Calculated properties

| formula | case | theory | remark | result |
|---|---|---|---|---|
| clean (0001) face of Al2O3 in the alpha phase | Sn atom (bonded to 3 Cl, and to 2 O of the surface) of intact adsorbed SnCl4, 0.73 nm⁻² coverage | r2SCAN ΔSCF on r2SCAN+rVV10 geometries | not checked against measurements; partly dissociated, with a bond stretched by over 18%; at best metastable, as a reacted form is lower; less sure, as electrons probably drifted into a level that the hole pulls down | Sn 3d5/2 CLS relative to Sn coordinated to 4 Cl in an isolated SnCl4 molecule -2.27 eV; final-state effect on the Sn 3d5/2 core-electron binding energy shift from Sn bonded to 4 Cl in gaseous SnCl4 -1.22 eV |
| Si0.5Ge0.5(100) surface with OH bound to the Si atom and H to the Ge atom of each dimer, on alternating sides of the row | Sn atom (in C8H26N4Sn; bonded to 4 N, and to Ge of the surface) of reacted Sn(NMe2)4 (turned into C8H26N4Sn (with H2 from the slab, on Ge)), 0.82 nm⁻² coverage | PBEsol ΔSCF on r2SCAN+rVV10 geometries | not checked against measurements; one random arrangement of the alloy; other products may be lower | Sn 3d5/2 core-level shift vs. Sn bonded to 4 N in gas-phase tetrakis(dimethylamido)tin -0.88 eV |
| bare r-SnO2(110) (rutile phase) | surface Sn atom (bonded to 5 O, and to N of the adsorbate; 1.3 Å below the adsorbate-free surface's top heavy atom) beside reacted HfCp(NMe2)3 (split into C9H17HfN2 (on O) and C2H6N (on Sn)), 0.78 nm⁻² coverage | r2SCAN ΔSCF on r2SCAN+rVV10 geometries | its lab check passed, but had no case like this; other products may be lower | ΔBE(Sn 3d5/2) vs. the substrate peak -0.24 eV; initial-state contribution to the substrate-referenced tin 3d5/2 binding-energy shift -0.15 eV; final-state (screening) contribution to the Sn 3d5/2 binding energy shift from the substrate line -0.09 eV |
| hydroxylated monoclinic ZrO2(-111), with 4.5 bridging OH per nm² | Sn atom (bonded to 4 N, and to O of the surface) of intact adsorbed Sn(NMe2)4, coverage 0.75 per nm² | HSE06 ΔSCF on r2SCAN+rVV10 geometries | not checked against measurements; a bond of the surface opens | Sn 3d5/2 core-level shift vs. Sn bonded to 4 N in gas-phase tetrakis(dimethylamido)tin -0.46 eV |